Computed values

Crystal  Space group  Case  Theory  Ionization energy [eV]
TlNa2As  P21/m, monoclinic  (010) facet, 11.3 Å film  DFT (r2SCAN)  3.48
K2CuIrH6  P-3m1  (11-20) surface, 8.4 Å film  vdW-DF3-opt1  3.65
InGeS3  P-31m, trigonal  two-dimensional crystal, 1 layer  MS0  6.57
FeTlBr3  Pnma, orthorhombic  (010) facet, 5.7 Å film  DFT (r2SCAN)  5.48
Cs2NaCrF6  Fm-3m  (110) surface, 12.2 Å film  DFT (r2SCAN)  5.13
ZnPS3  P-1, triclinic  two-dimensional crystal, 2 layers  HISS  7.45
PdLi2Br6  P-31m, trigonal  two-dimensional crystal, 4 layers  HSE06+D3  7.85
SnGeBi2Se5  Cm, monoclinic  (010) facet, 11.6 Å film  hybrid DFT (HSE06)  5.02